1. Fe2GeP (P21/c): r2SCAN Fe 3d partial density of states at the Fermi level per eV per Fe atom 0.86, Ge 4s partial density of states at the Fermi level per eV per Ge atom 0.015, Ge 4p partial density of states at the Fermi level per eV per Ge atom 0.14, P 3p partial density of states at the Fermi level per eV per P atom 0.091
2. barium platinum copper germanide (Ba2Pt4CuGe3) (P-4m2): r2SCAN Ba 5d partial density of states at the Fermi level per eV per Ba atom 0.48, Pt 5d partial density of states at the Fermi level per eV per Pt atom 0.36, Cu 3d partial density of states at the Fermi level per eV per Cu atom 0.15, Ge 4s partial density of states at the Fermi level per eV per Ge atom 0.052, Ge 4p partial density of states at the Fermi level per eV per Ge atom 0.61
3. La4AuSeS2 (P2/m): r2SCAN+rVV10 La 5d partial density of states at the Fermi level per eV per La atom 1.09, La 4f partial density of states at the Fermi level per eV per La atom 0.15, Au 5d partial density of states at the Fermi level per eV per Au atom 0.069, Se 4p partial density of states at the Fermi level per eV per Se atom 0.075, S 3p partial density of states at the Fermi level per eV per S atom 0.12
4. NiPdSe (Pnma): r2SCAN Ni 3d partial density of states at the Fermi level per eV per Ni atom 0.76, Pd 4d partial density of states at the Fermi level per eV per Pd atom 0.36, Se 4p partial density of states at the Fermi level per eV per Se atom 0.38
5. ScPt12Sn3 (P4/mmm): r2SCAN Sc 3d partial density of states at the Fermi level per eV per Sc atom 0.071, Pt 5d partial density of states at the Fermi level per eV per Pt atom 0.49, Sn 5s partial density of states at the Fermi level per eV per Sn atom 0.019, Sn 5p partial density of states at the Fermi level per eV per Sn atom 0.060
6. La6Co13Pb intermetallic (I4/mcm): r2SCAN La 5d partial density of states at the Fermi level per eV per La atom 0.48, La 4f partial density of states at the Fermi level per eV per La atom 0.053, Co 3d partial density of states at the Fermi level per eV per Co atom 0.59, Pb 6s partial density of states at the Fermi level per eV per Pb atom 0.013, Pb 6p partial density of states at the Fermi level per eV per Pb atom 0.20
7. Y2ScIn intermetallic (P2_1/m): r2SCAN Y 4d partial density of states at the Fermi level per eV per Y atom 0.67, Sc 3d partial density of states at the Fermi level per eV per Sc atom 0.76, In 5s partial density of states at the Fermi level per eV per In atom 0.012, In 5p partial density of states at the Fermi level per eV per In atom 0.25
8. scandium monotelluride (ScTe) (Fm-3m): r2SCAN+rVV10 Sc 3d partial density of states at the Fermi level per eV per Sc atom 1.27, Te 5s partial density of states at the Fermi level per eV per Te atom 0.007, Te 5p partial density of states at the Fermi level per eV per Te atom 0.066